First-principles data

r2SCAN meta-GGA gives Bi-doped GaN (P63mc, 6.25% of N sites substituted, 2.7×10²¹ cm⁻³) (neutral dopants in a periodic supercell, undoped r2SCAN lattice parameters, without SOC) (remark: not checked against measurements; the doped cell is a semimetal) a theoretical lowest in-gap impurity band centre, E − E_VBM of 0.50 eV, a theoretical lower edge of the lowest in-gap impurity band relative to the VBM of -0.11 eV, a theoretical top of the lowest impurity band in the gap above the valence band edge of 0.85 eV, an occupancy of the lowest in-gap impurity band of 100 %, a Bi-projected weight of the lowest gap impurity band of 33 % and a fraction on the neighbours of Bi of the lowest impurity band in the gap of 27 %.